Computed values

* LaYSe3 (Pnma, orthorhombic), (100) facet, top layer Se, then Se and La: r2SCAN+rVV10 shift of the outer Se atoms toward the vacuum, relative to the slab midplane -0.09 Å
* NbRhSi (Pnma, orthorhombic), (001) facet, top layer Rh, then Si: r²SCAN shift of the outer Rh atoms toward the vacuum, relative to the slab midplane -0.20 Å
* anglesite (lead sulfate), (001) facet, top layer O, then O and Pb: r²SCAN shift of the outer O atoms toward the vacuum, relative to the slab midplane -0.10 Å
* BaB2S4 (R-3c), (10-14) surface, ending in S over Ba: r2SCAN+rVV10 shift of the outer S atoms toward the vacuum, relative to the slab midplane 0.06 Å
* MgFeSi2O6 (C2/c), (110) surface, ending in O over Fe: r2SCAN+U shift of the outer O atoms toward the vacuum, relative to the slab midplane 0.00 Å
* Ca2CrVO7 (Cm, monoclinic), (010) facet, top layer Ca, then 2 O: r2SCAN+U shift of the outer Ca atoms toward the vacuum, relative to the slab midplane -0.29 Å
* rubidium auride (Pm-3m, cubic), (110) facet, top layer RbAu, then RbAu: r²SCAN shift of the outer Rb atoms toward the vacuum, relative to the slab midplane 0.01 Å, shift of the outer Au atoms toward the vacuum, relative to the slab midplane -0.11 Å
* cubic Laves phase ScFe2, (100) facet, top layer half a layer of Fe, then Sc: r²SCAN shift of the outer Fe atoms toward the vacuum, relative to the slab midplane -0.14 Å
* V2W2Mo3 (C2/m, monoclinic), (100) facet, top layer V, then Mo: r²SCAN shift of the outer V atoms toward the vacuum, relative to the slab midplane -0.26 Å
* Ca4Ni3(CN)2C (C2/m, monoclinic), (001) facet, top layer Ca, then N: r²SCAN shift of the outer Ca atoms toward the vacuum, relative to the slab midplane -0.12 Å
* wurtzite BeTe (P63mc), (10-10) surface, ending in BeTe over BeTe: r²SCAN shift of the outer Be atoms toward the vacuum, relative to the slab midplane -0.55 Å, shift of the outer Te atoms toward the vacuum, relative to the slab midplane 0.12 Å
* Hf2Zr2C3 (C2/m), (100) surface, ending in half a plane of C over Zr: r²SCAN shift of the outer C atoms toward the vacuum, relative to the slab midplane -0.29 Å